the gas-phase reaction HfCpCl3 + Si(CH3)(OSiH3)3 → Hf(CH3)Cl3 + Si(OSiH3)3(cyclo[CHCHCHCHCH]), second reactant: a molecular model of a methyl; surface modeled: a low-k organosilicate; ωB97M-V//ωB97X-D3(BJ) (remark: not checked against measurements; another of the model's groups binds in the highest saddle, which may lie too low; part of the path wasn't followed, so the barrier may be higher); singlet TS enthalpy relative to isolated reactants (T = 298 K) 223.9 kJ mol⁻¹
gas-phase reaction AlH(CH3)Cl → AlCl + CH4; ωB97M-V//PBE0-D3(BJ) (remark: this method missed its lab check on main-group barriers; the program warned about an electronic state); activation enthalpy ΔH‡ at 298 K, one step 339.1 kJ mol⁻¹
gas-phase reaction MoO2(iPr-amd)2 + NH3 → MoO2(NH2)(iPr-amd) + HiPr-amd, iPr-amd: N,N'-diisopropylacetamidinato; ωB97M(2)//PBE0-D3(BJ) (remark: not checked against measurements; the saddle lies below the separated products; the barrier from the reactants' complex may be much higher); single-step enthalpy of the transition state relative to separated reactants at 298 K 70.2 kJ mol⁻¹
the gas-phase abstraction CuCl + SiH3 → Cu + SiH3Cl; ωB97M-V//ωB97X-D3(BJ) (remark: this method missed its lab check on activation energies); activation enthalpy ΔH‡ at 298 K for the doublet pathway from isolated reactants -64.7 kJ mol⁻¹
the gas-phase reaction BBr3 + H2O → BBr2(OH) + HBr; ωB97M-V//PBE0-D3(BJ) (remark: not checked against measurements; the barrier from the reactants' complex may be much higher); single-step enthalpy of the transition state relative to separated reactants at 298 K 27.3 kJ mol⁻¹; G_TS − ΣG(separated reactants) at 298 K and 1 bar, one step 69 kJ mol⁻¹; G_TS − ΣG(separated reactants) at 500 K and 1 bar, one step 97 kJ mol⁻¹; G_TS − ΣG(separated reactants) at 700 K and 1 bar, one step 126 kJ mol⁻¹
gas-phase reaction Sc(iPr)3 → ScH(iPr)2 + propene; PBE0-D3(BJ) (remark: not checked against measurements; the saddle lies below the separated products); ΔH‡_298K for a single step 68.8 kJ mol⁻¹; ΔS‡ (298 K, 1 bar), one step -12 J/(mol K)
reaction Ti(CH3)Cl3(g) + SiH4(g) → Ti(SiH3)Cl3(g) + CH4(g); r²SCAN-D4//ωB97X-D3(BJ) (remark: not checked against measurements); singlet TS enthalpy relative to isolated reactants (T = 298 K) 107.0 kJ mol⁻¹
the gas-phase reaction MoO2Br2 + Si(OH)(OSiH3)3 → MoO2(OSi(OSiH3)3)Br + HBr, second reactant: a molecular model of a lone silanol; surface modeled: silica; PW6B95-D3(BJ)//ωB97X-D3(BJ) (remark: not checked against measurements); singlet TS enthalpy relative to isolated reactants (T = 298 K) 24.2 kJ mol⁻¹
gas-phase reaction Ta(CH3)3Cl2 → Ta(CH2)(CH3)Cl2 + CH4; r²SCAN+rVV10//PBE0-D3(BJ) (remark: the same calculation in ωB97M-V missed its lab check on main-group barriers); activation enthalpy ΔH‡ at 298 K, one step 151.8 kJ mol⁻¹
gas-phase silylation Mo(CH2CHCH2)Cp(CO)2 + SiH4 → Mo(CH2CHCH2)(SiH3)(CO)2 + CpH; PBE0-D3(BJ)//ωB97X-D3(BJ) (remark: not checked against measurements; the saddle lies below the separated products); singlet TS enthalpy relative to isolated reactants (T = 298 K) 217.7 kJ mol⁻¹
gas-phase reaction CH3CH2OH + SiCl(OSiH3)3 → HCl + Si(OSiH3)3(OCH2CH3), second reactant: a molecular model of a chloride; surface modeled: silica; PBE0-D3(BJ)//ωB97X-D3(BJ) (remark: not checked against measurements); singlet TS enthalpy relative to isolated reactants (T = 298 K) 42.0 kJ mol⁻¹
gas-phase reaction Sc(NEtMe)3 + H2O → Sc(NEtMe)2(OH) + HNEtMe; ωB97M-V (remark: not checked against measurements; the saddle lies below the separated products; the reactants first form a complex; the barrier from the reactants' complex may be much higher); single-step enthalpy of the transition state relative to separated reactants at 298 K -89.3 kJ mol⁻¹; G_TS − ΣG(separated reactants) at 298 K and 1 bar, one step -43 kJ mol⁻¹; G_TS − ΣG(separated reactants) at 500 K and 1 bar, one step -11 kJ mol⁻¹; G_TS − ΣG(separated reactants) at 700 K and 1 bar, one step 22 kJ mol⁻¹; entropy of activation at 298 K and 1 bar (elementary step, from separated reactants) -155 J/(mol K)
gas-phase reaction Y(tBu)3 → YH(tBu)2 + Me2C=CH2; ωB97M(2)//PBE0-D3(BJ) (remark: not checked against measurements; the saddle lies below the separated products); ΔH‡_298K for a single step 55.9 kJ mol⁻¹
ligand-exchange pathway from Nb(CH3)3Cl2 + Si2H6 to NbH(CH3)2Cl2 + CH3SiH2SiH3 in the gas phase; PBE0-D3(BJ)//ωB97X-D3(BJ) (remark: not checked against measurements); singlet TS enthalpy relative to isolated reactants (T = 298 K) 95.1 kJ mol⁻¹
the gas-phase reaction Al(Me-amd)I2 → Al(CH3)I2 + CH3NCNCH3, Me-amd: N,N'-dimethylacetamidinate; CCSD(T)//PBE0-D3(BJ) (remark: the same calculation in ωB97M-V missed its lab check on main-group barriers; the saddle lies below the separated products; a bond opens before this saddle, over an unknown barrier); activation enthalpy ΔH‡ at 298 K, one step 257.4 kJ mol⁻¹
gas-phase insertion Si(CH3)3(N(CH3)2) + SiCl2 → CH3N(CH3)Si(CH3)2SiCl2CH3; r²SCAN-D4//ωB97X-D3(BJ) (remark: the same calculation in ωB97M-V missed its lab check on activation energies); singlet TS enthalpy relative to isolated reactants (T = 298 K) 63.1 kJ mol⁻¹